DFT results

According to GGA-PBE, α-Hf (at 3 gigapascals) has a lowest zone-center optical phonon frequency (negative if imaginary) of 83.07 cm-1.
At the PET-OMAD-S (machine-learned potential) level, rock-salt TiN (Fm-3m) (+2.4% uniaxial strain along [111]) shows a lowest zone-center optical phonon frequency (negative if imaginary) of 511.9 cm-1.